Calculations on orthorhombic Al2Co2NbPt2Ti (space group Pmmm) (superlattice with a 1 + 1 repeat) with r2SCAN yield a volume of 14 Å^3/atom.